DFT results

## rhombohedral BaCm(CO3)2F [R-3m, No. 166]
r2SCAN shifted to the HSE06 gap results
direct optical absorption onset E_onset at 1 μm⁻¹: 6.40 eV
theoretical onset energy in excess of the band gap Eg: 0.22 eV
direct optical absorption onset E_onset at 10 μm⁻¹: 7.85 eV
direct absorption coefficient at 589 nm: 0.00 per μm
limiting efficiency of a 0.5-micrometre-thick solar cell based on the direct absorption spectrum: 0.0 %

## rhombohedral MgNiGa4O8 [R3m, No. 160]
r2SCAN+U shifted to the HSE06 gap results
direct optical absorption onset E_onset at 1 μm⁻¹: 4.56 eV
theoretical onset energy in excess of the band gap Eg: 1.28 eV
direct optical absorption onset E_onset at 10 μm⁻¹: 5.29 eV
direct absorption coefficient at 589 nm: 0.00 per μm
limiting efficiency of a 0.5-micrometre-thick solar cell based on the direct absorption spectrum: 0.1 %

## orthorhombic Er3O2F5 [Pnma, No. 62]
r2SCAN shifted to the HSE06 gap results
remark: 4f levels left out
direct optical absorption onset E_onset at 1 μm⁻¹: 8.01 eV
theoretical onset energy in excess of the band gap Eg: 0.52 eV
direct optical absorption onset E_onset at 10 μm⁻¹: 8.42 eV
direct absorption coefficient at 589 nm: 0.00 per μm
limiting efficiency of a 0.5-micrometre-thick solar cell based on the direct absorption spectrum: 0.0 %

## triclinic RbH2ICl8 [P-1, No. 2]
r2SCAN+rVV10 shifted to the HSE06 gap results
direct optical absorption onset E_onset at 1 μm⁻¹: 3.22 eV
theoretical onset energy in excess of the band gap Eg: 0.01 eV
direct optical absorption onset E_onset at 10 μm⁻¹: 3.25 eV
direct absorption coefficient at 589 nm: 0.00 per μm
limiting efficiency of a 0.5-micrometre-thick solar cell based on the direct absorption spectrum: 2.7 %

## triclinic C5H8N6OS2 [P-1, No. 2]
r2SCAN+rVV10 shifted to the HSE06 gap results
direct optical absorption onset E_onset at 1 μm⁻¹: 3.11 eV
theoretical onset energy in excess of the band gap Eg: 0.04 eV
direct optical absorption onset E_onset at 10 μm⁻¹: 3.12 eV
direct absorption coefficient at 589 nm: 0.00 per μm
limiting efficiency of a 0.5-micrometre-thick solar cell based on the direct absorption spectrum: 3.3 %

## CdReO4Br [C2/m]
r2SCAN shifted to the HSE06 gap results
direct optical absorption onset E_onset at 1 μm⁻¹: 4.01 eV
theoretical onset energy in excess of the band gap Eg: 0.36 eV
direct optical absorption onset E_onset at 10 μm⁻¹: 5.14 eV
direct absorption coefficient at 589 nm: 0.00 per μm
limiting efficiency of a 0.5-micrometre-thick solar cell based on the direct absorption spectrum: 0.2 %

## triclinic C16H28N6O16U2 [P-1, No. 2]
r2SCAN+rVV10 shifted to the HSE06 gap results
direct optical absorption onset E_onset at 1 μm⁻¹: 3.53 eV
theoretical onset energy in excess of the band gap Eg: 0.00 eV
direct optical absorption onset E_onset at 10 μm⁻¹: 3.53 eV
direct absorption coefficient at 589 nm: 0.00 per μm
limiting efficiency of a 0.5-micrometre-thick solar cell based on the direct absorption spectrum: 0.5 %

## monoclinic C4H2Cl2N4O2 [C2/c, No. 15]
r2SCAN+rVV10 shifted to the HSE06 gap results
direct optical absorption onset E_onset at 1 μm⁻¹: 3.57 eV
theoretical onset energy in excess of the band gap Eg: 0.07 eV
direct optical absorption onset E_onset at 10 μm⁻¹: 3.60 eV
direct absorption coefficient at 589 nm: 0.00 per μm
limiting efficiency of a 0.5-micrometre-thick solar cell based on the direct absorption spectrum: 1.0 %

## monoclinic CaLaMnNbO6 [Pc, No. 7]
r2SCAN+U shifted to the HSE06 gap results
direct optical absorption onset E_onset at 1 μm⁻¹: 3.50 eV
theoretical onset energy in excess of the band gap Eg: 0.09 eV
direct optical absorption onset E_onset at 10 μm⁻¹: 3.79 eV
direct absorption coefficient at 589 nm: 0.00 per μm
limiting efficiency of a 0.5-micrometre-thick solar cell based on the direct absorption spectrum: 1.2 %

## GeSF2 [Pnna]
r2SCAN+rVV10 shifted to the HSE06 gap results
direct optical absorption onset E_onset at 1 μm⁻¹: 4.57 eV
theoretical onset energy in excess of the band gap Eg: 0.26 eV
direct optical absorption onset E_onset at 10 μm⁻¹: 5.01 eV
direct absorption coefficient at 589 nm: 0.00 per μm
limiting efficiency of a 0.5-micrometre-thick solar cell based on the direct absorption spectrum: 0.0 %

## monoclinic Na3BiCl6 [C2, No. 5]
r2SCAN shifted to the HSE06 gap with spin–orbit coupling results
direct optical absorption onset E_onset at 1 μm⁻¹: 3.95 eV
theoretical onset energy in excess of the band gap Eg: 0.04 eV
direct optical absorption onset E_onset at 10 μm⁻¹: 3.95 eV
direct absorption coefficient at 589 nm: 0.00 per μm
limiting efficiency of a 0.5-micrometre-thick solar cell based on the direct absorption spectrum: 0.0 %

## triclinic C20H16Cl2O4 [P-1, No. 2]
r2SCAN+rVV10 shifted to the HSE06 gap results
direct optical absorption onset E_onset at 1 μm⁻¹: 3.13 eV
theoretical onset energy in excess of the band gap Eg: 0.00 eV
direct optical absorption onset E_onset at 10 μm⁻¹: 3.45 eV
direct absorption coefficient at 589 nm: 0.00 per μm
limiting efficiency of a 0.5-micrometre-thick solar cell based on the direct absorption spectrum: 3.2 %

## trigonal TlBiVBr6 [P-31c, No. 163]
r2SCAN+U+rVV10 shifted to the HSE06 gap results
direct optical absorption onset E_onset at 1 μm⁻¹: 3.11 eV
theoretical onset energy in excess of the band gap Eg: 0.12 eV
direct optical absorption onset E_onset at 10 μm⁻¹: 4.32 eV
direct absorption coefficient at 589 nm: 0.00 per μm
limiting efficiency of a 0.5-micrometre-thick solar cell based on the direct absorption spectrum: 3.4 %

## triclinic Cu3Mo2O8(OH)2 [P-1, No. 2]
r2SCAN shifted to the HSE06 gap results
direct optical absorption onset E_onset at 1 μm⁻¹: 3.92 eV
theoretical onset energy in excess of the band gap Eg: 0.09 eV
direct optical absorption onset E_onset at 10 μm⁻¹: 4.55 eV
direct absorption coefficient at 589 nm: 0.00 per μm
limiting efficiency of a 0.5-micrometre-thick solar cell based on the direct absorption spectrum: 0.1 %

## tetragonal BeTe [P42/mnm, No. 136]
r2SCAN shifted to the HSE06 gap results
direct optical absorption onset E_onset at 1 μm⁻¹: 3.68 eV
theoretical onset energy in excess of the band gap Eg: 1.01 eV
direct optical absorption onset E_onset at 10 μm⁻¹: 4.36 eV
direct absorption coefficient at 589 nm: 0.00 per μm
limiting efficiency of a 0.5-micrometre-thick solar cell based on the direct absorption spectrum: 0.8 %

## monoclinic CaGa2TeO6 [C2/c, No. 15]
r2SCAN shifted to the HSE06 gap results
direct optical absorption onset E_onset at 1 μm⁻¹: 4.38 eV
theoretical onset energy in excess of the band gap Eg: 0.02 eV
direct optical absorption onset E_onset at 10 μm⁻¹: 4.50 eV
direct absorption coefficient at 589 nm: 0.00 per μm
limiting efficiency of a 0.5-micrometre-thick solar cell based on the direct absorption spectrum: 0.0 %